Calculations on the elementary step MoOI₃* → MoOI₂* + I* on Si-covered Mo(110) with 14.3 preadsorbed Si atoms per nm² (cell cross-section 1.12 nm^2) with r2SCAN+rVV10//rev-vdW-DF2 (remark: the same calculation in rev-vdW-DF2 missed its lab check on clean surfaces' barriers; the surface itself rearranges) yield a reverse activation barrier from the separately adsorbed products of 0.61 eV.